* HfZrWNb2N5 (Imm2): SevenNet-l3i5 (machine-learned potential) ΔE_f -1.08 eV per atom
* K3Nb2O9Sb (P4/mmm): SevenNet-0 (machine-learned potential) ΔE_f -2.17 eV per atom
* C3Hf2Ti (I4/mmm): GGA-PBEsol average volume per atom 11.5 Å^3/atom
* GeNi3RuSi3 (Pm): PET-OMat-S (machine-learned potential) ΔE_f -0.45 eV per atom